Compound, Space group, Case, Theory, Result
HfSeH2, Pmn21, +1% uniaxial strain along [100], r2SCAN+SOC, volume 12.0 Å³/atom
Mg₂PtZn₃, R3̄m, -, PET-OMat-S (machine-learned potential), E_form -0.43 eV per atom